Computed values

HSE06 ΔSCF on r2SCAN geometries run on α-quartz SiO2 (space group P3221), C on Si's site next to a vacancy of O, charge -2, atom: C with 2 O at 1.42 to 1.45 Å and 1 Si at 1.82 Å, part of the defect (remark: such values missed their lab check) finished: core-level C 1s binding-energy shift (relative to C on Si's site at charge 0) = -9.03 eV